First-principles data

[DFT-HSE06] barium dysprosium copper oxide (BaDy₂CuO₅) in No. 62 (remark: 4f levels left out): computed least direct gap = 3.75 eV